Computed values

Q: What does RPBE give for the (0001) surface of Ru3Rh (P-3m1) (slab: large)?
A: The adsorption energy of atomic fluorine at the GGA-RPBE level is -0.08 eV.